Simulation summary

formula	system	theory	remark	harmonic frequency ω [cm-1]
α-cristobalite SiO2(101) with 4.9 single silanols per nm²	band of the bend of OH bonded to Si (mixed with the Si-O stretch of OH bonded to Si; motion of the slab's own bonds; the lower in wavenumber of 2 such; one mode per cell) at the reacting site before the step In-O-H* + HfCl4 → In-O-HfCl3* + HCl (earlier: InMe3 binds at O-H and loses Me as CH4, then H2O replaces the grafted group's Me with OH, releasing CH4 (twice)), 1.6 nm² cell	r2SCAN+rVV10	such values missed their lab check in r2SCAN+rVV10	871